Calculated properties

* Pb2Ti3O8 [C2/m], interstitial Co: r²SCAN+rVV10, against HSE06's band edges depth of the defect's deepest level from the nearer band edge 1.18 eV
* zincblende CoO: HSE06 calculated band gap 2.37 eV
* CoNiSi4 [P4/mmm], (112) facet, without spin polarization: LDA surface energy σ 1.90 J m⁻²
* AgMg2GaTe4 [I-42m], calcium atom occupying a gallium lattice site: the study of a defect (r²SCAN+rVV10, against HSE06's band edges) defect formation energy E_f (EF at midgap, most favorable chemical potentials) 1.29 eV